Computed values

[HSE06 hybrid DFT] HNiOCl(11-20) (space group P6_3mc, #186), 6.6 Å thick film: film thickness measured between the outermost atomic centers = 5.743 Å, shortest interatomic contact = 0.961 Å
[HSE06 hybrid DFT] Pb3CdSeTe3(0 1 0) (space group Amm2, #38), 13.2 Å thick film: film thickness measured between the outermost atomic centers = 12.87 Å, shortest interatomic contact = 2.583 Å
[HSE06 hybrid DFT] YHOS (space group P21/m), (010) surface, 7.7 Å film: film thickness measured between the outermost atomic centers = 7.522 Å, shortest interatomic contact = 0.958 Å
[r2SCAN meta-GGA] YbPb(1 0 1) (space group P4/mmm, #123), 8.3 Å thick film: film thickness measured between the outermost atomic centers = 5.761 Å
[HSE06 hybrid DFT] Mg2NiO3 (space group P-3m1), (11-20) surface, 4.5 Å film: film thickness measured between the outermost atomic centers = 2.914 Å
[r2SCAN meta-GGA] Ba4Ag2N (space group P21/m), (010) surface, 3.8 Å film (remark: doubtful: the cells may differ in a second way, such as a distortion that only some of them made, so their differences needn't come from the stated change): film thickness measured between the outermost atomic centers = 3.868 Å
[DFT (PBEsol)] Y4CoAg(1 0 0) (space group C2/c, #15), 8.1 Å thick film (remark: doubtful: the cells may differ in a second way, such as a distortion that only some of them made, so their differences needn't come from the stated change): film thickness measured between the outermost atomic centers = 6.387 Å
[DFT (PBEsol)] Cd4ZnSTe4(1 0 0) (space group Imm2, #44), 8.9 Å thick film (remark: doubtful: the cells may differ in a second way, such as a distortion that only some of them made, so their differences needn't come from the stated change): film thickness measured between the outermost atomic centers = 8.081 Å
[r2SCAN meta-GGA] Fe3PtNi3(1 0 0) (space group I4mm, #107), 5.1 Å thick film (remark: doubtful: the cells may differ in a second way, such as a distortion that only some of them made, so their differences needn't come from the stated change): film thickness measured between the outermost atomic centers = 5.271 Å
[HSE06 hybrid DFT] HfH2Se2(1 1 0) (space group C2/m, #12), 13.2 Å thick film: film thickness measured between the outermost atomic centers = 12.44 Å, shortest interatomic contact = 0.745 Å
[DFT (PBEsol)] HfOsAs (space group P-62m), (10-10) surface, 11.3 Å film: film thickness measured between the outermost atomic centers = 9.939 Å, shortest interatomic contact = 2.442 Å
[r2SCAN meta-GGA] γ-zirconium monohydride(1 0 1), 10.8 Å thick film: film thickness measured between the outermost atomic centers = 9.787 Å, shortest interatomic contact = 1.996 Å
[DFT (PBEsol)] NiAg2Al4(1 0 0) (space group I4mm, #107), 7.1 Å thick film (remark: doubtful: the cells may differ in a second way, such as a distortion that only some of them made, so their differences needn't come from the stated change): film thickness measured between the outermost atomic centers = 6.542 Å
[HSE06 hybrid DFT] Rb2PdH4(1 0 0) (space group I4/mmm, #139), 12.0 Å thick film: film thickness measured between the outermost atomic centers = 11.14 Å, shortest interatomic contact = 1.627 Å
[HSE06 hybrid DFT] Rb2LiAlH6 (space group Fm-3m), (110) surface, 5.6 Å film: film thickness measured between the outermost atomic centers = 4.933 Å, shortest interatomic contact = 1.673 Å
[HSE06 hybrid DFT] SrH4N2(0 0 1) (space group I4_1/amd, #141), 8.2 Å thick film: film thickness measured between the outermost atomic centers = 6.541 Å, shortest interatomic contact = 1.021 Å
[HSE06 hybrid DFT] Na2ZnPH(1 0 0) (space group P2_1/m, #11), 17.9 Å thick film: film thickness measured between the outermost atomic centers = 16.55 Å, shortest interatomic contact = 1.735 Å
[HSE06 hybrid DFT] Cd5OS4(1 0 0) (space group I-4m2, #119), 4.1 Å thick film (remark: doubtful: the cells may differ in a second way, such as a distortion that only some of them made, so their differences needn't come from the stated change): film thickness measured between the outermost atomic centers = 7.188 Å
[r2SCAN meta-GGA] strontium nitride hydride(10-10) (space group R-3m, #166), 5.4 Å thick film: film thickness measured between the outermost atomic centers = 4.896 Å, shortest interatomic contact = 2.275 Å
[HSE06 hybrid DFT] K2HOCl(0 1 0) (space group P2_1/m, #11), 8.3 Å thick film: film thickness measured between the outermost atomic centers = 7.785 Å, shortest interatomic contact = 0.958 Å
[HSE06 hybrid DFT] Rb5H3Cl2(1 0 0) (space group C2/m, #12), 6.2 Å thick film: film thickness measured between the outermost atomic centers = 4.415 Å, shortest interatomic contact = 2.520 Å
[r2SCAN meta-GGA] YbH2O2Cl (space group P21/m), (010) surface, 7.0 Å film: film thickness measured between the outermost atomic centers = 7.760 Å, shortest interatomic contact = 0.963 Å
[r2SCAN meta-GGA] KCO2H(1 0 0) (space group Cmcm, #63), 11.7 Å thick film: film thickness measured between the outermost atomic centers = 10.93 Å, shortest interatomic contact = 1.108 Å
[HSE06 hybrid DFT] beryllium dihydride(1 1 0) (space group I-42d, #122), 11.1 Å thick film: film thickness measured between the outermost atomic centers = 10.67 Å, shortest interatomic contact = 1.345 Å